DFT results

At the DFT (r2SCAN) level, a configurationally random alloy of RuxFe1−xSi (x = 0.233) (Pm-3m) shows an E_mix of 38.6 meV atom⁻¹, a regular-solution interaction parameter of 0.432 eV per shared site, a crystallographic density Dx of 7.30 g cm⁻³ and an excess volume over the linear Vegard interpolation between end members of 1.1 %.
At the r2SCAN+rVV10 with HSE06 band edges level, a Mg self-interstitial in BaMg2Sb2 (P-3m1) (remark: further charges may be stable) shows an ε(+2/+1) − Ev of 1.27 eV, an Ec − ε(+2/+1) of 0.09 eV, an ε(+1/0) − Ev of 1.34 eV and an Ec − ε(+1/0) of 0.02 eV.
At the r2SCAN with HSE06 band edges level, H at an interstitial site in RbTmO2 (R-3m) (defect formation energy minimized over growth conditions) shows a formation energy at the VBM for charge state +1 of -1.39 eV and a formation energy at the VBM for charge state -1 of 5.85 eV.
At the DFT (r2SCAN) level, a configurationally random alloy of (YxLu1−x)2O3 (x = 0.25) (Ia-3) shows a mean first-shell distance R for Y–O pairs of 2.27 Å and a mean first-shell distance R for Lu–O pairs of 2.24 Å.
According to DFT (r2SCAN), the (100) surface of Ti3Mn2In (P4/mmm) (ending in 3 Ti over Mn2In) has a WF of 3.7 eV.
According to r2SCAN+rVV10 with HSE06 band edges, Mg vacancy in MgCdTe2 (Pmc21) (remark: further charges may be stable) has a number of unpaired electrons (q = +2) of 0.00, a number of unpaired electrons (q = 0) of 0.00, a number of unpaired electrons (q = -1) of 1 and a number of unpaired electrons (q = -2) of 0.00.
According to DFT (r2SCAN), a (001)-oriented surface of BaCrN3 (P2_1/m) (N-terminated, with N and Ba beneath) has an atom-projected moment m of the Cr atoms closest to the surface of 0.97 μB.
According to PBE0, the Sb–Zn complex (Sb_Sn–Zn_Sn) in rutile SnO2 has a binding energy Eb (Sb_Sn^{+1} + Zn_Sn^{+1} → (Sb_Sn-Zn_Sn)^{+2}, isolated defects minus complex) of -0.21 eV, a binding energy Eb (Sb_Sn^{+1} + Zn_Sn^{0} → (Sb_Sn-Zn_Sn)^{+1}, isolated defects minus complex) of 0.22 eV, a binding energy Eb (Sb_Sn^{+1} + Zn_Sn^{-1} → (Sb_Sn-Zn_Sn)^{0}, isolated defects minus complex) of 0.73 eV and a binding energy Eb (Sb_Sn^{+1} + Zn_Sn^{-2} → (Sb_Sn-Zn_Sn)^{-1}, isolated defects minus complex) of 1.02 eV.